LiInTe2 (I-42d): calculated and measured properties

Band gap
- expt.: 1.5 eV (tetragonal, direct)
- expt.: 1.46 eV (chalcopyrite)
- calculated, HSE06+D3: 2.47 eV
- calculated, QSGW with the vertex: 2.99 eV

Density
- expt.: 4.87 g/cm³ (tetragonal)
- calculated, HSE06+D3: 5.08 g/cm³